Relaxed structures from a DFT study of these cases:
- a 2-atom In cluster on bare β-Mo2N(001)
- a single In adatom on bare β-Mo2N(001)
- a 3-atom In cluster on bare β-Mo2N(001)
- a 4-atom In cluster on bare β-Mo2N(001)
- a 5-atom In cluster on bare β-Mo2N(001)
- a 6-atom In cluster on bare β-Mo2N(001)

They can include metastable forms and reference structures, such as a clean host or a free molecule. Learned potentials proposed many of the starting structures, and made any amorphous part.

A slab (In6Mo64N32), relaxed in PBEsol with the first 48 atoms held:
102
Lattice="12.0144 0 0 0 12.0144 0 0 0 24.9" pbc="T T F"
Mo 3.004 0 2
Mo 9.011 0 2
Mo 0 3.004 2
Mo 6.007 3.004 2
Mo 3.004 6.007 2
Mo 9.011 6.007 2
Mo 0 9.011 2
Mo 6.007 9.011 2
N 4.505 1.502 2.11
N 10.513 1.502 2.11
N 1.502 4.505 2.11
N 7.509 4.505 2.11
N 4.505 7.509 2.11
N 10.513 7.509 2.11
N 1.502 10.513 2.11
N 7.509 10.513 2.11
Mo 0 0 2.221
Mo 6.007 0 2.221
Mo 3.004 3.004 2.221
Mo 9.011 3.004 2.221
Mo 0 6.007 2.221
Mo 6.007 6.007 2.221
Mo 3.004 9.011 2.221
Mo 9.011 9.011 2.221
Mo 1.502 1.502 3.975
Mo 7.509 1.502 3.975
Mo 4.505 4.505 3.975
Mo 10.513 4.505 3.975
Mo 1.502 7.509 3.975
Mo 7.509 7.509 3.975
Mo 4.505 10.513 3.975
Mo 10.513 10.513 3.975
N 3.004 0 4.085
N 9.011 0 4.085
N 0 3.004 4.085
N 6.007 3.004 4.085
N 3.004 6.007 4.085
N 9.011 6.007 4.085
N 0 9.011 4.085
N 6.007 9.011 4.085
Mo 4.505 1.502 4.196
Mo 10.513 1.502 4.196
Mo 1.502 4.505 4.196
Mo 7.509 4.505 4.196
Mo 4.505 7.509 4.196
Mo 10.513 7.509 4.196
Mo 1.502 10.513 4.196
Mo 7.509 10.513 4.196
N 1.505 1.495 6.034
N 7.506 1.512 6.046
Mo 3.003 3.004 6.021
N 4.512 4.502 6.034
N 10.506 4.509 6.034
Mo 0 6.007 6.023
N 1.498 7.516 6.034
N 7.512 7.498 6.046
N 4.495 10.515 6.046
N 10.523 10.51 6.046
Mo 8.999 9.023 6.111
Mo 6.019 12.002 6.113
Mo 8.998 3.022 6.162
Mo 12.006 2.995 6.248
Mo 3.013 6.016 6.247
Mo 6.02 5.989 6.163
Mo 2.985 9.024 6.163
Mo 0.018 12.002 6.163
Mo 6.013 3.016 6.251
Mo 9.005 5.995 6.251
Mo 0.012 9.017 6.251
Mo 6.013 9.016 6.255
Mo 2.991 12.009 6.251
Mo 9.007 12.01 6.255
Mo 10.505 1.495 7.941
Mo 4.512 7.516 7.941
Mo 7.509 10.511 7.943
Mo 1.441 1.474 8.044
Mo 4.514 1.493 7.956
Mo 7.497 1.511 8.048
N 3.009 2.998 8.048
Mo 10.486 4.446 8.043
Mo 1.502 4.505 7.989
Mo 7.509 4.505 8.044
Mo 4.533 4.567 8.044
N 12.009 6.013 8.05
Mo 1.562 7.536 8.043
Mo 7.52 7.499 8.048
Mo 10.503 7.519 7.956
Mo 1.503 10.512 8.044
Mo 4.497 10.525 8.048
Mo 10.524 10.502 8.048
N 8.963 9.059 8.205
N 6.055 11.966 8.207
N 11.954 0.019 8.273
N 9.029 2.943 8.272
N 5.989 6.069 8.273
N 3.065 8.993 8.272
In 3.019 0.047 9.975
In 5.96 2.988 9.975
In 9.058 6.023 9.975
In 11.999 8.963 9.975
In 2.781 3.226 10.431
In 0.223 5.785 10.432

A slab (In6Mo64N32), relaxed in PBEsol with the first 48 atoms held:
102
Lattice="12.0144 0 0 0 12.0144 0 0 0 24.9" pbc="T T F"
Mo 3.004 0 2
Mo 9.011 0 2
Mo 0 3.004 2
Mo 6.007 3.004 2
Mo 3.004 6.007 2
Mo 9.011 6.007 2
Mo 0 9.011 2
Mo 6.007 9.011 2
N 4.505 1.502 2.11
N 10.513 1.502 2.11
N 1.502 4.505 2.11
N 7.509 4.505 2.11
N 4.505 7.509 2.11
N 10.513 7.509 2.11
N 1.502 10.513 2.11
N 7.509 10.513 2.11
Mo 0 0 2.221
Mo 6.007 0 2.221
Mo 3.004 3.004 2.221
Mo 9.011 3.004 2.221
Mo 0 6.007 2.221
Mo 6.007 6.007 2.221
Mo 3.004 9.011 2.221
Mo 9.011 9.011 2.221
Mo 1.502 1.502 3.975
Mo 7.509 1.502 3.975
Mo 4.505 4.505 3.975
Mo 10.513 4.505 3.975
Mo 1.502 7.509 3.975
Mo 7.509 7.509 3.975
Mo 4.505 10.513 3.975
Mo 10.513 10.513 3.975
N 3.004 0 4.085
N 9.011 0 4.085
N 0 3.004 4.085
N 6.007 3.004 4.085
N 3.004 6.007 4.085
N 9.011 6.007 4.085
N 0 9.011 4.085
N 6.007 9.011 4.085
Mo 4.505 1.502 4.196
Mo 10.513 1.502 4.196
Mo 1.502 4.505 4.196
Mo 7.509 4.505 4.196
Mo 4.505 7.509 4.196
Mo 10.513 7.509 4.196
Mo 1.502 10.513 4.196
Mo 7.509 10.513 4.196
Mo 11.999 0.006 5.996
N 1.496 1.505 6.044
N 1.5 7.506 6.036
Mo 3.01 8.995 5.996
N 4.509 10.506 6.044
N 10.51 10.511 6.036
N 7.505 1.5 6.057
Mo 9.01 3.024 6.146
N 4.504 4.501 6.057
N 10.518 4.51 6.053
Mo 6.028 6.006 6.146
N 7.514 7.514 6.053
Mo 3.047 0.043 6.235
Mo 2.994 2.988 6.17
Mo 0.004 6.022 6.164
Mo 9.025 9.015 6.164
Mo 11.976 8.972 6.247
Mo 5.992 12.005 6.17
Mo 0.018 3.025 6.262
Mo 6.017 3.013 6.269
Mo 2.99 5.994 6.257
Mo 9.002 5.998 6.258
Mo 6.029 9.029 6.262
Mo 8.998 12 6.256
Mo 1.514 10.525 7.903
N 12.006 0.024 8.013
Mo 4.484 1.48 8.015
Mo 7.539 1.509 8.02
Mo 10.508 1.512 7.96
Mo 1.468 4.479 8.003
Mo 4.513 4.535 8.02
Mo 7.5 4.497 7.951
Mo 4.516 7.505 7.96
Mo 10.535 7.531 8.018
N 3.027 9.002 8.013
Mo 7.483 10.478 8.003
Mo 1.598 1.552 8.066
Mo 10.504 4.476 8.054
Mo 1.449 7.476 8.053
Mo 7.48 7.5 8.054
Mo 10.48 10.46 8.053
Mo 4.556 10.608 8.066
N 6.071 0.063 8.289
N 8.964 3.028 8.296
N 3.067 3.067 8.289
N 6.032 5.96 8.296
N 11.984 5.984 8.265
N 8.988 8.98 8.265
In 12.002 3.023 10.016
In 6.027 8.998 10.016
In 0.046 9.057 10.033
In 2.916 11.927 10.014
In 11.745 0.044 10.441
In 3.048 8.742 10.441

A slab (In6Mo64N32), relaxed in PBEsol with the first 48 atoms held:
102
Lattice="12.0144 0 0 0 12.0144 0 0 0 24.9" pbc="T T F"
Mo 3.004 0 2
Mo 9.011 0 2
Mo 0 3.004 2
Mo 6.007 3.004 2
Mo 3.004 6.007 2
Mo 9.011 6.007 2
Mo 0 9.011 2
Mo 6.007 9.011 2
N 4.505 1.502 2.11
N 10.513 1.502 2.11
N 1.502 4.505 2.11
N 7.509 4.505 2.11
N 4.505 7.509 2.11
N 10.513 7.509 2.11
N 1.502 10.513 2.11
N 7.509 10.513 2.11
Mo 0 0 2.221
Mo 6.007 0 2.221
Mo 3.004 3.004 2.221
Mo 9.011 3.004 2.221
Mo 0 6.007 2.221
Mo 6.007 6.007 2.221
Mo 3.004 9.011 2.221
Mo 9.011 9.011 2.221
Mo 1.502 1.502 3.975
Mo 7.509 1.502 3.975
Mo 4.505 4.505 3.975
Mo 10.513 4.505 3.975
Mo 1.502 7.509 3.975
Mo 7.509 7.509 3.975
Mo 4.505 10.513 3.975
Mo 10.513 10.513 3.975
N 3.004 0 4.085
N 9.011 0 4.085
N 0 3.004 4.085
N 6.007 3.004 4.085
N 3.004 6.007 4.085
N 9.011 6.007 4.085
N 0 9.011 4.085
N 6.007 9.011 4.085
Mo 4.505 1.502 4.196
Mo 10.513 1.502 4.196
Mo 1.502 4.505 4.196
Mo 7.509 4.505 4.196
Mo 4.505 7.509 4.196
Mo 10.513 7.509 4.196
Mo 1.502 10.513 4.196
Mo 7.509 10.513 4.196
Mo 3.012 9.002 5.946
Mo 12.004 0.011 6
N 1.503 1.505 6.035
N 7.51 7.512 6.05
N 10.509 10.511 6.035
N 7.503 1.495 6.059
N 4.502 4.504 6.05
N 10.52 4.511 6.059
Mo 6.027 5.988 6.135
N 1.509 7.509 6.051
N 4.505 10.506 6.051
Mo 3.038 0.044 6.245
Mo 3.005 2.995 6.162
Mo 9.016 2.998 6.154
Mo 0.018 6.028 6.176
Mo 9.019 9.009 6.162
Mo 11.97 8.976 6.245
Mo 5.986 11.997 6.176
Mo 0.009 3.011 6.262
Mo 6.014 3.006 6.263
Mo 2.972 5.973 6.258
Mo 9.008 6 6.263
Mo 6.041 9.043 6.258
Mo 9.004 12.006 6.262
Mo 7.534 4.48 7.945
Mo 4.496 7.518 7.949
Mo 1.519 10.496 7.9
N 11.99 0.024 8.015
Mo 1.545 1.532 8.044
Mo 4.481 1.487 8.016
Mo 7.533 1.533 8.023
Mo 10.502 1.512 7.964
Mo 1.532 4.527 8.005
Mo 10.481 4.481 8.023
Mo 10.528 7.534 8.016
N 3.015 8.999 7.961
Mo 7.488 10.482 8.005
Mo 10.482 10.469 8.044
Mo 4.508 4.536 8.054
Mo 1.399 7.446 8.08
Mo 7.478 7.506 8.054
Mo 4.569 10.615 8.08
N 6.082 5.932 8.243
N 6.08 0.07 8.297
N 3.031 3.022 8.261
N 9.007 3.008 8.346
N 11.944 5.934 8.296
N 8.993 8.984 8.26
In 3.047 6.003 9.994
In 6.011 8.967 9.994
In 0.027 9.112 10.016
In 2.902 11.987 10.017
In 11.751 0.264 10.375
In 3.008 9.006 10.548

A slab (In6Mo64N32), relaxed in PBEsol with the first 48 atoms held:
102
Lattice="12.0144 0 0 0 12.0144 0 0 0 24.9" pbc="T T F"
Mo 3.004 0 2
Mo 9.011 0 2
Mo 0 3.004 2
Mo 6.007 3.004 2
Mo 3.004 6.007 2
Mo 9.011 6.007 2
Mo 0 9.011 2
Mo 6.007 9.011 2
N 4.505 1.502 2.11
N 10.513 1.502 2.11
N 1.502 4.505 2.11
N 7.509 4.505 2.11
N 4.505 7.509 2.11
N 10.513 7.509 2.11
N 1.502 10.513 2.11
N 7.509 10.513 2.11
Mo 0 0 2.221
Mo 6.007 0 2.221
Mo 3.004 3.004 2.221
Mo 9.011 3.004 2.221
Mo 0 6.007 2.221
Mo 6.007 6.007 2.221
Mo 3.004 9.011 2.221
Mo 9.011 9.011 2.221
Mo 1.502 1.502 3.975
Mo 7.509 1.502 3.975
Mo 4.505 4.505 3.975
Mo 10.513 4.505 3.975
Mo 1.502 7.509 3.975
Mo 7.509 7.509 3.975
Mo 4.505 10.513 3.975
Mo 10.513 10.513 3.975
N 3.004 0 4.085
N 9.011 0 4.085
N 0 3.004 4.085
N 6.007 3.004 4.085
N 3.004 6.007 4.085
N 9.011 6.007 4.085
N 0 9.011 4.085
N 6.007 9.011 4.085
Mo 4.505 1.502 4.196
Mo 10.513 1.502 4.196
Mo 1.502 4.505 4.196
Mo 7.509 4.505 4.196
Mo 4.505 7.509 4.196
Mo 10.513 7.509 4.196
Mo 1.502 10.513 4.196
Mo 7.509 10.513 4.196
N 7.513 1.502 6.04
N 10.513 4.502 6.04
N 1.499 7.514 6.047
N 4.5 10.515 6.047
Mo 0.001 12.013 6.004
Mo 6.007 0.003 6.118
N 1.494 1.496 6.054
Mo 8.997 3.018 6.145
N 4.498 4.502 6.054
Mo 6.005 6.009 6.146
Mo 12.012 6.007 6.118
N 7.513 7.516 6.054
Mo 3.013 9.001 6.142
N 10.518 10.52 6.053
Mo 2.986 2.985 6.159
Mo 9.028 9.029 6.159
Mo 3.032 0.022 6.251
Mo 0.021 3.031 6.252
Mo 6.022 3.022 6.252
Mo 3.009 6.01 6.258
Mo 8.993 5.992 6.251
Mo 6.005 9.006 6.257
Mo 11.993 8.983 6.251
Mo 8.983 11.993 6.252
Mo 7.484 4.529 7.944
Mo 4.524 7.491 7.935
Mo 4.497 1.467 7.992
Mo 7.532 1.509 8.044
Mo 10.525 1.491 7.984
Mo 1.474 4.508 7.986
Mo 4.533 4.528 8.018
Mo 10.507 4.482 8.044
Mo 1.51 7.54 8.039
Mo 7.486 7.482 8.018
Mo 10.549 7.52 7.991
Mo 1.496 10.516 7.993
Mo 4.476 10.504 8.039
Mo 7.506 10.54 7.986
N 0.005 12.01 8.026
Mo 1.614 1.61 8.076
Mo 10.408 10.4 8.075
N 6.004 0.004 8.207
N 8.939 3.076 8.25
N 12.011 6.011 8.207
N 3.081 3.085 8.281
N 6.004 6.01 8.345
N 3.066 8.949 8.252
N 8.929 8.934 8.28
In 3.08 0.047 10.032
In 8.947 0.013 9.975
In 12.001 3.068 9.977
In 11.967 8.935 10.033
In 11.93 0.086 10.493
In 1.862 10.153 11.775

A slab (In6Mo64N32), relaxed in PBEsol with the first 48 atoms held:
102
Lattice="12.0144 0 0 0 12.0144 0 0 0 24.9" pbc="T T F"
Mo 3.004 0 2
Mo 9.011 0 2
Mo 0 3.004 2
Mo 6.007 3.004 2
Mo 3.004 6.007 2
Mo 9.011 6.007 2
Mo 0 9.011 2
Mo 6.007 9.011 2
N 4.505 1.502 2.11
N 10.513 1.502 2.11
N 1.502 4.505 2.11
N 7.509 4.505 2.11
N 4.505 7.509 2.11
N 10.513 7.509 2.11
N 1.502 10.513 2.11
N 7.509 10.513 2.11
Mo 0 0 2.221
Mo 6.007 0 2.221
Mo 3.004 3.004 2.221
Mo 9.011 3.004 2.221
Mo 0 6.007 2.221
Mo 6.007 6.007 2.221
Mo 3.004 9.011 2.221
Mo 9.011 9.011 2.221
Mo 1.502 1.502 3.975
Mo 7.509 1.502 3.975
Mo 4.505 4.505 3.975
Mo 10.513 4.505 3.975
Mo 1.502 7.509 3.975
Mo 7.509 7.509 3.975
Mo 4.505 10.513 3.975
Mo 10.513 10.513 3.975
N 3.004 0 4.085
N 9.011 0 4.085
N 0 3.004 4.085
N 6.007 3.004 4.085
N 3.004 6.007 4.085
N 9.011 6.007 4.085
N 0 9.011 4.085
N 6.007 9.011 4.085
Mo 4.505 1.502 4.196
Mo 10.513 1.502 4.196
Mo 1.502 4.505 4.196
Mo 7.509 4.505 4.196
Mo 4.505 7.509 4.196
Mo 10.513 7.509 4.196
Mo 1.502 10.513 4.196
Mo 7.509 10.513 4.196
Mo 0.008 0.008 5.994
N 1.501 1.501 6.036
N 7.51 1.5 6.042
N 10.513 4.502 6.045
N 1.5 7.511 6.042
N 4.502 10.514 6.045
Mo 8.996 3.02 6.138
N 4.502 4.503 6.055
Mo 6.007 6.007 6.149
Mo 12.01 6.005 6.125
N 7.517 7.517 6.054
Mo 3.02 8.996 6.138
N 10.522 10.523 6.055
Mo 6.004 12.01 6.125
Mo 3.033 0.028 6.249
Mo 0.027 3.034 6.249
Mo 2.983 2.984 6.159
Mo 9.032 9.032 6.168
Mo 6.009 3.008 6.26
Mo 3.008 6.009 6.259
Mo 9.01 6.011 6.258
Mo 6.01 9.01 6.258
Mo 11.992 8.984 6.259
Mo 8.984 11.992 6.259
Mo 7.489 4.53 7.936
Mo 4.53 7.489 7.936
N 0.005 0.004 8.011
Mo 4.498 1.479 7.986
Mo 7.535 1.509 8.045
Mo 10.508 1.495 7.968
Mo 1.479 4.498 7.986
Mo 4.526 4.526 8.021
Mo 1.509 7.535 8.044
Mo 7.483 7.484 8.02
Mo 10.542 7.509 8
Mo 1.495 10.508 7.968
Mo 7.509 10.542 8
Mo 1.589 1.589 8.077
Mo 10.519 4.459 8.051
Mo 10.424 10.424 8.087
Mo 4.459 10.519 8.051
N 6 0.006 8.209
N 8.939 3.075 8.241
N 0.005 6 8.209
N 3.075 8.939 8.241
N 3.067 3.067 8.279
N 6.005 6.004 8.347
N 8.937 8.937 8.288
In 8.947 0.037 9.986
In 11.948 3.03 10.046
In 0.036 8.947 9.986
In 3.03 11.948 10.045
In 11.91 11.91 10.511
In 1.864 1.863 11.846

A slab (In6Mo64N32, net moment 0.4 μB), relaxed in r2SCAN+rVV10 with the first 48 atoms held:
102
Lattice="12.0144 0 0 0 12.0144 0 0 0 24.9" pbc="T T F"
Mo 3.004 0 2
Mo 9.011 0 2
Mo 0 3.004 2
Mo 6.007 3.004 2
Mo 3.004 6.007 2
Mo 9.011 6.007 2
Mo 0 9.011 2
Mo 6.007 9.011 2
N 4.505 1.502 2.11
N 10.513 1.502 2.11
N 1.502 4.505 2.11
N 7.509 4.505 2.11
N 4.505 7.509 2.11
N 10.513 7.509 2.11
N 1.502 10.513 2.11
N 7.509 10.513 2.11
Mo 0 0 2.221
Mo 6.007 0 2.221
Mo 3.004 3.004 2.221
Mo 9.011 3.004 2.221
Mo 0 6.007 2.221
Mo 6.007 6.007 2.221
Mo 3.004 9.011 2.221
Mo 9.011 9.011 2.221
Mo 1.502 1.502 3.975
Mo 7.509 1.502 3.975
Mo 4.505 4.505 3.975
Mo 10.513 4.505 3.975
Mo 1.502 7.509 3.975
Mo 7.509 7.509 3.975
Mo 4.505 10.513 3.975
Mo 10.513 10.513 3.975
N 3.004 0 4.085
N 9.011 0 4.085
N 0 3.004 4.085
N 6.007 3.004 4.085
N 3.004 6.007 4.085
N 9.011 6.007 4.085
N 0 9.011 4.085
N 6.007 9.011 4.085
Mo 4.505 1.502 4.196
Mo 10.513 1.502 4.196
Mo 1.502 4.505 4.196
Mo 7.509 4.505 4.196
Mo 4.505 7.509 4.196
Mo 10.513 7.509 4.196
Mo 1.502 10.513 4.196
Mo 7.509 10.513 4.196
Mo 11.995 0.009 5.943
Mo 3.012 8.992 5.943
N 1.487 1.497 6.07
N 7.5 1.497 6.076
N 4.501 4.496 6.076
N 10.519 4.514 6.07
N 1.508 7.512 6.058
N 7.518 7.515 6.07
N 4.501 10.497 6.07
N 10.516 10.519 6.058
Mo 2.99 2.98 6.197
Mo 9.006 3.027 6.167
Mo 0.01 6.027 6.189
Mo 6.031 6.002 6.166
Mo 9.031 9.02 6.189
Mo 5.984 12.001 6.197
Mo 3.063 0.059 6.268
Mo 0.022 3.028 6.298
Mo 6.019 3.016 6.302
Mo 2.982 5.989 6.29
Mo 8.998 5.994 6.293
Mo 6.032 9.033 6.298
Mo 11.956 8.952 6.279
Mo 8.993 11.992 6.29
Mo 1.513 10.523 7.898
N 12.012 0.018 7.977
Mo 4.485 1.48 8.048
Mo 10.525 1.494 7.974
Mo 1.458 4.472 8.035
Mo 7.502 4.498 7.97
Mo 4.498 7.521 7.974
Mo 10.528 7.524 8.048
N 3.022 9.008 7.977
Mo 7.476 10.469 8.035
Mo 7.556 1.509 8.051
Mo 1.625 1.578 8.106
Mo 10.499 4.455 8.088
Mo 4.513 4.552 8.051
Mo 1.418 7.454 8.089
Mo 7.458 7.495 8.088
Mo 10.457 10.428 8.089
Mo 4.582 10.636 8.106
N 6.092 0.083 8.339
N 8.964 3.026 8.343
N 3.087 3.088 8.339
N 6.03 5.96 8.343
N 11.964 5.965 8.306
N 8.969 8.96 8.306
In 11.989 3.017 10.091
In 6.021 8.985 10.09
In 0.07 9.081 10.08
In 2.885 11.894 10.064
In 11.729 0.044 10.406
In 3.048 8.723 10.407

A slab (In6Mo64N32), relaxed in RPBE with the first 48 atoms held:
102
Lattice="12.0144 0 0 0 12.0144 0 0 0 24.9" pbc="T T F"
Mo 3.004 0 2
Mo 9.011 0 2
Mo 0 3.004 2
Mo 6.007 3.004 2
Mo 3.004 6.007 2
Mo 9.011 6.007 2
Mo 0 9.011 2
Mo 6.007 9.011 2
N 4.505 1.502 2.11
N 10.513 1.502 2.11
N 1.502 4.505 2.11
N 7.509 4.505 2.11
N 4.505 7.509 2.11
N 10.513 7.509 2.11
N 1.502 10.513 2.11
N 7.509 10.513 2.11
Mo 0 0 2.221
Mo 6.007 0 2.221
Mo 3.004 3.004 2.221
Mo 9.011 3.004 2.221
Mo 0 6.007 2.221
Mo 6.007 6.007 2.221
Mo 3.004 9.011 2.221
Mo 9.011 9.011 2.221
Mo 1.502 1.502 3.975
Mo 7.509 1.502 3.975
Mo 4.505 4.505 3.975
Mo 10.513 4.505 3.975
Mo 1.502 7.509 3.975
Mo 7.509 7.509 3.975
Mo 4.505 10.513 3.975
Mo 10.513 10.513 3.975
N 3.004 0 4.085
N 9.011 0 4.085
N 0 3.004 4.085
N 6.007 3.004 4.085
N 3.004 6.007 4.085
N 9.011 6.007 4.085
N 0 9.011 4.085
N 6.007 9.011 4.085
Mo 4.505 1.502 4.196
Mo 10.513 1.502 4.196
Mo 1.502 4.505 4.196
Mo 7.509 4.505 4.196
Mo 4.505 7.509 4.196
Mo 10.513 7.509 4.196
Mo 1.502 10.513 4.196
Mo 7.509 10.513 4.196
Mo 12.005 0.007 6.123
N 1.499 1.507 6.1
N 7.506 1.5 6.125
N 4.504 4.502 6.125
N 10.518 4.51 6.123
N 1.5 7.505 6.094
N 7.514 7.514 6.123
Mo 3.01 9.001 6.123
N 4.51 10.51 6.099
N 10.509 10.511 6.094
Mo 9.014 3.021 6.243
Mo 6.025 6.01 6.243
Mo 3.035 0.032 6.323
Mo 0.014 3.024 6.35
Mo 2.99 2.985 6.259
Mo 0.008 6.022 6.254
Mo 2.994 5.995 6.344
Mo 9.005 6.001 6.346
Mo 6.027 9.024 6.349
Mo 9.026 9.019 6.254
Mo 11.989 8.985 6.332
Mo 5.989 12.001 6.258
Mo 8.998 12.005 6.344
Mo 6.012 3.009 6.352
Mo 4.484 1.481 8.132
Mo 7.538 1.512 8.126
Mo 10.507 1.519 8.086
Mo 1.474 4.481 8.122
Mo 4.516 4.534 8.126
Mo 7.506 4.502 8.066
Mo 4.522 7.504 8.086
Mo 10.53 7.527 8.131
Mo 1.509 10.519 8.053
Mo 7.484 10.485 8.122
N 12.003 0.024 8.19
Mo 1.57 1.53 8.166
Mo 10.509 4.475 8.159
Mo 1.461 7.497 8.154
Mo 7.479 7.505 8.159
N 3.027 8.999 8.19
Mo 10.501 10.471 8.154
Mo 4.534 10.581 8.166
N 6.061 0.053 8.429
N 3.056 3.058 8.429
N 11.993 5.991 8.404
N 8.995 8.99 8.403
N 8.967 3.026 8.46
N 6.03 5.963 8.46
In 0.002 3.073 10.33
In 6.077 9.013 10.33
In 12.011 9.007 10.335
In 2.925 11.936 10.272
In 11.632 0.05 10.755
In 3.054 8.627 10.757

A slab (In6Mo64N32, net moment 0.3 μB), relaxed in r2SCAN+rVV10 with the first 48 atoms held:
102
Lattice="12.0144 0 0 0 12.0144 0 0 0 24.9" pbc="T T F"
Mo 3.004 0 2
Mo 9.011 0 2
Mo 0 3.004 2
Mo 6.007 3.004 2
Mo 3.004 6.007 2
Mo 9.011 6.007 2
Mo 0 9.011 2
Mo 6.007 9.011 2
N 4.505 1.502 2.11
N 10.513 1.502 2.11
N 1.502 4.505 2.11
N 7.509 4.505 2.11
N 4.505 7.509 2.11
N 10.513 7.509 2.11
N 1.502 10.513 2.11
N 7.509 10.513 2.11
Mo 0 0 2.221
Mo 6.007 0 2.221
Mo 3.004 3.004 2.221
Mo 9.011 3.004 2.221
Mo 0 6.007 2.221
Mo 6.007 6.007 2.221
Mo 3.004 9.011 2.221
Mo 9.011 9.011 2.221
Mo 1.502 1.502 3.975
Mo 7.509 1.502 3.975
Mo 4.505 4.505 3.975
Mo 10.513 4.505 3.975
Mo 1.502 7.509 3.975
Mo 7.509 7.509 3.975
Mo 4.505 10.513 3.975
Mo 10.513 10.513 3.975
N 3.004 0 4.085
N 9.011 0 4.085
N 0 3.004 4.085
N 6.007 3.004 4.085
N 3.004 6.007 4.085
N 9.011 6.007 4.085
N 0 9.011 4.085
N 6.007 9.011 4.085
Mo 4.505 1.502 4.196
Mo 10.513 1.502 4.196
Mo 1.502 4.505 4.196
Mo 7.509 4.505 4.196
Mo 4.505 7.509 4.196
Mo 10.513 7.509 4.196
Mo 1.502 10.513 4.196
Mo 7.509 10.513 4.196
Mo 0.001 12.012 5.96
Mo 6.006 0.004 6.119
N 1.486 1.486 6.083
N 7.51 1.502 6.054
N 4.492 4.496 6.072
N 10.51 4.502 6.053
Mo 12.009 6.007 6.12
N 1.5 7.512 6.061
N 7.516 7.519 6.072
N 4.499 10.511 6.061
N 10.525 10.526 6.082
Mo 2.979 2.98 6.187
Mo 8.992 3.022 6.16
Mo 6.003 6.012 6.164
Mo 3.018 8.996 6.157
Mo 9.033 9.034 6.188
Mo 3.041 0.031 6.286
Mo 0.032 3.042 6.287
Mo 6.022 3.022 6.281
Mo 3.009 6.01 6.287
Mo 8.991 5.991 6.282
Mo 6.004 9.005 6.288
Mo 11.981 8.971 6.286
Mo 8.971 11.98 6.286
Mo 4.496 1.46 8.021
Mo 10.537 1.478 8
Mo 1.465 4.51 8.013
Mo 4.541 4.535 8.048
Mo 7.483 4.53 7.96
Mo 4.526 7.489 7.952
Mo 7.48 7.474 8.048
Mo 10.555 7.519 8.021
Mo 1.487 10.526 8.011
Mo 7.504 10.55 8.014
N 0.005 12.008 8.003
Mo 7.55 1.508 8.074
Mo 1.638 1.638 8.118
Mo 10.508 4.466 8.074
Mo 1.51 7.552 8.066
Mo 10.379 10.378 8.117
Mo 4.462 10.505 8.066
N 6.004 0.006 8.219
N 12.008 6.011 8.221
N 3.101 3.111 8.329
N 8.935 3.08 8.283
N 3.071 8.943 8.286
N 8.905 8.914 8.329
N 6.006 6.009 8.398
In 8.952 0.029 10.037
In 11.985 3.063 10.037
In 3.082 0.05 10.084
In 11.964 8.931 10.086
In 11.94 0.075 10.464
In 1.856 10.16 11.807

A slab (In6Mo64N32), relaxed in RPBE with the first 48 atoms held:
102
Lattice="12.0144 0 0 0 12.0144 0 0 0 24.9" pbc="T T F"
Mo 3.004 0 2
Mo 9.011 0 2
Mo 0 3.004 2
Mo 6.007 3.004 2
Mo 3.004 6.007 2
Mo 9.011 6.007 2
Mo 0 9.011 2
Mo 6.007 9.011 2
N 4.505 1.502 2.11
N 10.513 1.502 2.11
N 1.502 4.505 2.11
N 7.509 4.505 2.11
N 4.505 7.509 2.11
N 10.513 7.509 2.11
N 1.502 10.513 2.11
N 7.509 10.513 2.11
Mo 0 0 2.221
Mo 6.007 0 2.221
Mo 3.004 3.004 2.221
Mo 9.011 3.004 2.221
Mo 0 6.007 2.221
Mo 6.007 6.007 2.221
Mo 3.004 9.011 2.221
Mo 9.011 9.011 2.221
Mo 1.502 1.502 3.975
Mo 7.509 1.502 3.975
Mo 4.505 4.505 3.975
Mo 10.513 4.505 3.975
Mo 1.502 7.509 3.975
Mo 7.509 7.509 3.975
Mo 4.505 10.513 3.975
Mo 10.513 10.513 3.975
N 3.004 0 4.085
N 9.011 0 4.085
N 0 3.004 4.085
N 6.007 3.004 4.085
N 3.004 6.007 4.085
N 9.011 6.007 4.085
N 0 9.011 4.085
N 6.007 9.011 4.085
Mo 4.505 1.502 4.196
Mo 10.513 1.502 4.196
Mo 1.502 4.505 4.196
Mo 7.509 4.505 4.196
Mo 4.505 7.509 4.196
Mo 10.513 7.509 4.196
Mo 1.502 10.513 4.196
Mo 7.509 10.513 4.196
N 1.497 1.497 6.106
N 7.514 1.502 6.106
N 4.499 4.501 6.12
N 10.513 4.501 6.106
N 1.499 7.515 6.112
N 7.514 7.515 6.12
N 4.5 10.516 6.112
N 10.518 10.518 6.106
Mo 6.006 0.004 6.215
Mo 2.984 2.983 6.243
Mo 9.005 3.009 6.242
Mo 6.006 6.009 6.236
Mo 12.011 6.008 6.216
Mo 3.006 9.009 6.238
Mo 9.032 9.031 6.243
Mo 0.004 12.01 6.162
Mo 3.023 0.014 6.339
Mo 0.014 3.027 6.34
Mo 6.018 3.019 6.337
Mo 3.007 6.005 6.342
Mo 8.995 5.996 6.337
Mo 6.009 9.008 6.342
Mo 12.001 8.991 6.339
Mo 8.987 12 6.34
Mo 4.482 1.473 8.115
Mo 7.528 1.498 8.149
Mo 10.513 1.502 8.119
Mo 1.482 4.5 8.103
Mo 4.531 4.527 8.122
Mo 7.491 4.523 8.06
Mo 10.517 4.487 8.149
Mo 1.502 7.532 8.143
Mo 4.524 7.491 8.05
Mo 7.487 7.485 8.122
Mo 10.542 7.533 8.115
Mo 1.509 10.505 8.137
Mo 4.482 10.512 8.143
Mo 7.514 10.533 8.102
Mo 1.565 1.57 8.172
Mo 10.445 10.449 8.172
N 0.002 12.013 8.228
N 6.003 0.004 8.356
N 3.062 3.07 8.416
N 8.951 3.064 8.409
N 12.01 6.011 8.357
N 3.066 8.949 8.404
N 8.944 8.953 8.416
N 6.009 6.006 8.499
In 8.882 -0.001 10.286
In 3.11 0.074 10.294
In 0.003 3.135 10.287
In 11.939 8.903 10.295
In 11.904 0.112 10.858
In 1.927 10.086 12.171
